Calculated properties

[r2SCAN] Ba₂Cu₇Sb in P312: formation energy = -0.2 eV/atom
[r2SCAN+rVV10] Cs3LuAs2 in Pccm, (010) surface (remark: may be polar): surface energy = 0.4 J/m2
[PBEsol] NbRhSb in Pnma: net magnetic moment = 0.0 μB/atom
[drift-diffusion with the PBEsol barrier (HSE06 oxide band edges)] ZrN metal gate on 1.8 nm of HfO₂ over a 0.7 nm SiO₂ interfacial layer (3 N introduced into the oxygen plane, 4 Hf into the contact plane, 2 C into the second plane): threshold voltage = -0.305 V
[VASP (HSE06 on PBE+U geometries)] Hg in Ga30In6N36: log10 of the hole capture coefficient = -7.53 cm³/s, radiative electron capture coefficient = 0.205 10⁻¹³ cm³/s
[DD-r2SCANH with spin-orbit coupling] rhombohedral Pb₃(PO₄)₂: excess of the least direct gap over the band gap by DD-r2SCANH = 0.19 eV
[r2SCAN] ZnTh₂N₂ in I4/mmm: net magnetic moment = 0.0 μB/atom
[PBE] Sr₃Rh₄Pb₄ in I4/mmm: formation energy = -0.3 eV/atom
[r2SCAN] LaNi₄In(100) surface in F-43m, nonmagnetic calculation: work function = 2.9 eV
[r2SCAN+rVV10] AcPd in Cmcm: density = 9.97 g/cm³, energy above competing phases = -48 meV/atom, cohesive energy = 4.96 eV/atom, states at Fermi level = 0.62 per eV per atom
[a learned potential, harmonic, on a structure that the potential relaxed and DFT didn't] TlCaI₃ in Pnma: lowest optical phonon at Γ (negative if imaginary) by a learned potential = 14 cm⁻¹, highest phonon at Γ without the LO shift by a learned potential = 225 cm⁻¹, lowest phonon among the waves that double the cell (negative if imaginary) by a learned potential = 10 cm⁻¹, most imaginary phonon (negative, or 0 if there is none) by a learned potential = 0 cm⁻¹, top of the phonon spectrum by a learned potential = 228 cm⁻¹, mean phonon frequency by a learned potential = 81 cm⁻¹
[r2SCAN] Hf₂Nb₃Ge₄ in Pnma: volume = 17 Å³/atom
[r2SCAN] half-Heusler LaPdBi: formation energy = -1.1 eV/atom
[r2SCAN] TaPtGe in Pnma: volume = 16 Å³/atom
[r2SCAN+rVV10] GdIBrCl in P-1: net magnetic moment = 0.0 μB/atom
[r2SCAN] TlHf₃S₆ in P-62m: density = 6.15 g/cm³, cohesive energy = 5.51 eV/atom, states at Fermi level = 0.31 per eV per atom
[r2SCAN] ScBeAlC₂ in P2/m: net magnetic moment = 0.0 μB/atom
[r2SCAN] YOs₂SiC in Cmcm: density = 11.17 g/cm³, cohesive energy = 7.12 eV/atom, states at Fermi level = 0.41 per eV per atom
[an optimally tuned hybrid (PBE-based)] CsAlO₂ in Fd-3m: tuned share of exact exchange at short range = 32.4 %, spread of the Wannier function that it's tuned on = 1.96 Å²
[r2SCAN+rVV10] PbZrSi₂O₈ in P2/c: density = 5.96 g/cm³, cohesive energy = 6.17 eV/atom
[r2SCAN+rVV10] CsLuO2 in P21/m, (001) surface: semilocal ionisation energy = 1.54 eV, semilocal electron affinity = -0.81 eV
[optB86b-vdW] Al₂CCl₂ in R-3m: calculated band gap = 1.7 eV
[VASP (PBE-D3)] Cd(cyanogen)(pyrazine)TaOF5 at −2% strain: free diameter at the neck = 2.68 Å, binding of CO2 = 34.4 kJ/mol, binding of C2H2 = 45.5 kJ/mol
[r2SCAN, of the electrons alone] KHF₂ in Pa-3: refractive index = 1.323, birefringence = 0.000; vs experimental value: KHF2 (I4/mcm): refractive index 1.342 (single crystal, at 589 nm, along c)